Computed values

With rev-vdW-DF2, we obtain for surface decomposition of SiCl3F* to SiCl3* + F* on the Si termination of NbSi2(10-12) (remark: the saddle is mainly another motion than the bond's breaking) a F-Si separation at the saddle point for the dissociating bond of 1.73 angstrom, a magnitude of the imaginary frequency at the transition state in the rigid-slab approximation of 37 cm-1, a net atomic Bader charges summed over the adsorbate in the transition state of -0.44 e and a zero-point vibrational energy correction to the forward reaction barrier of -0.03 eV.
Calculations on Hf in place of Al at the 180° domain wall on (21-30) in wurtzite AlN (an IDB* with a kink every 2½ cells, whose step moves those kinks, charge +1, one defect per 123 Å² of wall) with HSE06 on r2SCAN+rVV10 geometries (remark: not checked against measurements) yield an energy barrier for moving the defect-free domain wall over the same wall area of 1.497 eV.
With RPBE, we obtain for the carbon interstitial (C_i) in germanium-I (C_2v configuration in charge state +1, lattice parameters fixed to experiment) a smallest bond length r(C–Ge) at the defect centre (64-site cell, one-point Brillouin-zone sampling) of 1.864 angstrom.
Calculations on the gas-phase reaction CH3CH(CH3)CH3 → CH3C(CH2)CH3 + H2 with rev-vdW-DF2//PBE0-D3(BJ) (remark: not checked against measurements) yield a reaction enthalpy at 298 K of 106.8 kJ/mol.
Calculations on an O atom (neighbours Ga at 1.88 Å (which has 5 O), Zn at 1.93 Å (5 O), In at 2.13 Å (6 O)) in amorphous InGaZnO4 (defect-free, quenched sample 7, 1 eV broadening, energy scale calibrated to ZnO's measured peak) with LAK with a full core hole on r2SCAN geometries (remark: not checked against measurements; a learned potential made the glass) yield an O K-edge XAS peak cross-section (1st of 4 peaks) of 0.88 Mb, an O K-edge XAS peak cross-section (peak 2 of 4) of 0.77 Mb, a maximum cross-section of the 3rd of 4 peaks in the O K-edge absorption spectrum of 0.68 Mb and an O K-edge XAS peak cross-section (peak 4 of 4) of 0.42 Mb.
Calculations on a C atom (in C4H10NSi; bonded to 3 H and C; one of 2 alike) of reacted SiH3(NEt2) (split into C4H10NSi (on Ir) and 3 × H (on Ir)) on clean (111) surface of iridium (areal coverage of 0.98 per square nanometer) with PBEsol ΔSCF on r2SCAN+rVV10 geometries (remark: its lab check passed, but had no case like this; other products may be lower; the hole is probably overscreened in this small cell; a charge-transfer final state, so the main line may lie higher) yield a C 1s binding energy (referenced to the Fermi level, calibrated to one measured line) of 284.59 eV.
Calculations on an O atom (bonded to 2 In and 1 Ga; to 3 In and 1 Ga without the defect; 2.94 Å from the defect) at an O vacancy (charge +2; the missing O was bonded to 3 In and 1 Ga; nearest metals Ga at 2.1 Å, In at 2.4 Å, In at 2.6 Å, Ga at 3.2 Å and In at 3.3 Å) in amorphous InGaO_x (In/Ga = 2/1) with r2SCAN (remark: such values missed their lab check; a learned potential made the glass) yield a ¹⁷O QCC (C_Q) of 6.01 MHz and an asymmetry ηQ of the quadrupole coupling tensor of 0.28.
With RPBE ΔSCF on r2SCAN+rVV10 geometries, we obtain for a Mo atom (in Cl4Mo; bonded to 4 Cl, and to 5 Co of the surface) of reacted MoCl5 (split into Cl4Mo (on Co) and Cl (on Co)) on clean (0001) surface of cobalt (areal coverage of 1.19 per square nanometer) (remark: not checked against measurements; other products may be lower; about the mean of a spin-split line; less sure for a transition metal in a compound) a Mo 3d5/2 core-level shift vs. Mo bonded to 6 C in gaseous molybdenum hexacarbonyl (adsorbate-free surface work function added) of -1.89 eV.
With ωB97X-D3(BJ), we obtain for gaseous i-Si4H10⁺ (doublet, cation of: isotetrasilane) a zero-point energy of 2.287 eV.
With r2SCAN+rVV10, we obtain for the etch step CF4(g) → CF3 (on 1 Cu) + F (on 3 Cu) (CF4 breaking its C-F bond) on adsorbate-free Cu(111) (in-plane supercell area: 0.88 nm2) a ΔE_ZPE for the barrier measured from the adsorbed state of -0.10 eV, a ZPVE correction to the saddle-point energy relative to isolated reactants of -0.09 eV, a ZPVE correction to the adsorption energy before reaction of 0.01 eV and a difference in zero-point vibrational energy between the product and the separated reactants of -0.08 eV.
Calculations on polar orthorhombic HfO2 (space group 29) with cation-site Sm at 6.25% and compensating O vacancies on 1.56% of the O sublattice (stress-free, one Hf30Sm2O63 SQS, homogeneous ferroelectric reversal, oxygen shifting across the cation planes via the Pbcm phase) with HSE06 on r2SCAN+rVV10 geometries (remark: not checked against measurements) yield a polarization reversal barrier of 184.9 meV per formula unit.
Calculations on a shorted capacitor of polar (Pca21) HfO2 (001) between Zr-ended ZrN(111) electrodes (8 cation planes thick, rock-salt ZrN strained to fit the film, abrupt single-domain model, polarization counted from cubic fluorite, planes counted from the interface that the polarization points away from) with r2SCAN+rVV10 (remark: not checked against measurements; the electrode is strained by up to 6.9%) yield an out-of-plane polar cation–anion displacement in cation layer 2 of 0.25 angstrom, an out-of-plane polar cation–anion displacement in cation layer 3 of 0.26 angstrom, an out-of-plane polar cation–anion displacement in cation layer 4 of 0.27 angstrom, an out-of-plane polar cation–anion displacement in cation layer 5 of 0.27 angstrom, an out-of-plane polar cation–anion displacement in cation layer 6 of 0.26 angstrom and an out-of-plane polar cation–anion displacement in cation layer 7 of 0.26 angstrom.
Calculations on Y on Mo's site in Mo [Im-3m] with RPBE (remark: the same calculation in PBEsol missed its lab check) yield a triply degenerate eigenvalue of the elastic dipole tensor (> 0 for dilatation of the crystal) of 12.7 eV.
Calculations on a cluster of 4 Ir atoms on the clean rutile TiO2(110) surface (most favorable adsorption geometry found, cluster unreacted with the surface) with rev-vdW-DF2 (remark: the same calculation in r2SCAN+rVV10 missed its lab check; depends on the slab's thickness) yield an Eb = [n E_adatom/slab − E_cluster/slab − (n − 1) E_slab]/n of 2.23 eV, an adatom detachment energy (one atom, final state an isolated adatom) of 3.56 eV, an energy per metal atom referenced to the bulk phase of the metal of 2.65 eV, an Eb/n relative to isolated gas-phase atoms (positive = bound) of 5.05 eV and a binding energy relative to separate adsorbed clusters of 2 and 2 atoms (positive if bound) of 3.59 eV.
With r2SCAN-D4//ωB97X-D3(BJ), we obtain for the gas-phase dissociation Sn(O)Me → SnMe + O (remark: not checked against measurements) a bond dissociation energy (BDE) at 0 K of 3.95 eV.
With r2SCAN molecular dynamics, we obtain for the recoil ejection of O from the surface of rearranged form of α-cristobalite SiO2(101) with NH2 (single recoil event of 12.33 eV, O knocked outward at 0° to the surface normal, starting 2.29 Å below the highest atom, 2 O-Si bonds to the substrate, 1.63 nm² supercell at 0 K) an attractive force drawing O back to the surface after 4.52 fs of 5.90 eV/Å, an attractive force drawing O back to the surface after 9.71 fs of 7.36 eV/Å, an attractive force drawing O back to the surface after 15.21 fs of 4.98 eV/Å, an attractive force drawing O back to the surface after 23.78 fs of 1.69 eV/Å, an attractive force drawing O back to the surface after 34.28 fs of 0.98 eV/Å and an attractive force drawing O back to the surface after 44.78 fs of 0.52 eV/Å.
Calculations on an I atom (in HfI3; bonded to Hf, and to Al of the surface; one of 3 alike) of reacted HfI4 (split into HfI3 (on Al and O) and I (on Al)) on bare α-Al2O3(0001) (coverage 0.73 per nm²) with HSE06 ΔSCF on r2SCAN+rVV10 geometries (remark: not checked against measurements; other products may be lower) yield an I 3d5/2 core-level shift (CLS) from the line of I bound to Hf in gas-phase HfI4 of -0.63 eV.
Calculations on the product complex of the gas-phase ligand exchange In(CH3)3 + SiCl4 → In(CH3)2Cl + SiCl3CH3 (singlet) with r2SCAN-D4//ωB97X-D3(BJ) (remark: not checked against measurements) yield an enthalpy relative to the separated reactants at 298 K of -124.0 kJ/mol.
With r2SCAN+rVV10, we obtain for a free-standing (010) film of 6 cation layers cut from monoclinic (P21/c) ZrO2 (with 1 H2O taken up on each face per 27 Å² cell) (remark: not checked against measurements; sensitive to the arrangement of H; the k-mesh can miss a band edge) an ionization energy of the surface with the higher vacuum level of 7.14 eV, a surface ionization potential on the side where the vacuum level lies lower of 6.87 eV, an electron affinity of the surface with the higher vacuum level of 2.79 eV, an E_vac − E_CBM on the side where the vacuum level is lower of 2.53 eV and a computed band-gap energy (counting any surface states) of 4.34 eV.
With r2SCAN+rVV10, we obtain for Pca2₁ Hf0.5Zr0.5O2 with Ga on 9.38% and V on 9.38% of the cation sites (fully relaxed Hf13Zr13Ga3V3O64 supercell, one special quasi-random structure) an ECN(V) of 4.5, an average bond length lav of V of 1.809 angstrom, an ECN(O) of 2.9 and an average bond length lav of O of 2.056 angstrom.
Calculations on the aqueous half-reaction [WO2(OH)(H2O)3]⁺ + e⁻ ⇌ [WO(OH)3(H2O)2] with PBE0-D3(BJ)/SMD//B3LYP-D4 with 12 explicit outer waters (remark: the method's mean absolute error on like measurements is 0.19 V) yield an E⁰ vs. standard hydrogen electrode of -0.53 V.
Calculations on RuO4 adsorbed on amorphous HfO2 with 6.7 F per nm² (1.19 nm² cell, gas at 10 Pa) with transition-state theory on rev-vdW-DF2//r2SCAN+rVV10 (remark: not checked against measurements; one patch of a glass that a learned potential made; the slab has a lower form) yield a log10 of the equilibrium fractional coverage by the intact molecule at 250 °C, ignoring reactions of -5.3.
Calculations on the gas-phase reaction CH3CH(CH3)NCHCHO → CH3CHNCHCHO + CH3 with a collision-limit estimate on ωB97M(2)//PBE0-D3(BJ) with Lindemann falloff (remark: not checked against measurements) yield an upper-limit log10 k (k in s⁻¹) at 300 °C with 100 Pa of N2 as bath gas of -8.4.
With detailed balance with unit sticking on r2SCAN+rVV10//rev-vdW-DF2, we obtain for SiClI3 adsorbed on Si-terminated TiSi(210) (axes b < c < a) (remark: the same calculation in rev-vdW-DF2 missed its lab check on binding energies; an adsorbate has partly split; some starts fell apart, so it may be short-lived) a log₁₀ of the desorption rate coefficient in s⁻¹ at 200 °C of -5.5, a log₁₀ of the desorption rate coefficient in s⁻¹ at 300 °C of -1.7 and a log₁₀ of the desorption rate coefficient in s⁻¹ at 400 °C of 1.0.